First-principles data

[HSE06+rVV10 on r²SCAN+rVV10 geometries] individual Li atom on a free-standing 1H-MoTe2 monolayer in which O occupies one Te site of the upper Te plane (remark: not checked against measurements): Eb(top→bottom) through the sheet, referenced to the landing site = 2.71 eV, Ea for penetration of the sheet from below, from the landing site = 2.07 eV
[r²SCAN+rVV10] one Y atom on free-standing monolayer 1T-PtSe2 with one Se vacancy in the upper face (remark: not checked against measurements; from below, a trap on the path costs more to leave; leaving the opening costs more): Eb(top→bottom) through the sheet, referenced to the landing site = 1.72 eV, Ea for penetration of the sheet from below, from the landing site = 0.33 eV
[HSE06+rVV10 on r²SCAN+rVV10 geometries] one indium atom on an unsupported 1H-MoS2 monolayer with a pair of sulfur vacancies stacked directly above one another in the two faces (remark: not checked against measurements): out-of-plane migration barrier through the layer from the landing site = 3.50 eV
[rev-vdW-DF2 on r²SCAN+rVV10 geometries] one Fe atom on freestanding single-layer h-BN with an isolated B monovacancy (remark: not checked against measurements; leaving the opening costs more): out-of-plane migration barrier through the layer from the landing site = 0.96 eV
[HSE06+rVV10 on r²SCAN+rVV10 geometries] single Ag adatom on free-standing pristine graphene (remark: not checked against measurements): out-of-plane migration barrier through the layer from the landing site = 12.07 eV
[RPBE on r²SCAN+rVV10 geometries] single W atom on free-standing 1L 1H-MoS2 with one S vacancy in the upper face at ε = +2% (biaxial tension) (remark: not checked against measurements): Eb(top→bottom) through the sheet, referenced to the landing site = 2.47 eV, Ea for penetration of the sheet from below, from the landing site = 2.22 eV, permeation barrier across the sheet, referenced to the lowest-energy site = 2.47 eV
[RPBE on r²SCAN+rVV10 geometries] one W atom on free-standing monolayer 1H-WS2 with two neighbouring S vacancies in the upper face (remark: not checked against measurements; from below, a trap on the path costs more to leave; leaving the opening costs more): Eb(top→bottom) through the sheet, referenced to the landing site = 3.52 eV, Ea for penetration of the sheet from below, from the landing site = 2.01 eV
[rev-vdW-DF2 on r²SCAN+rVV10 geometries] one Au atom on a free-standing trigonal-prismatic (1H) MoTe2 monolayer missing one Te atom from its upper face (remark: not checked against measurements; from below, a trap on the path costs more to leave): Eb(top→bottom) through the sheet, referenced to the landing site = 3.74 eV, Ea for penetration of the sheet from below, from the landing site = 1.48 eV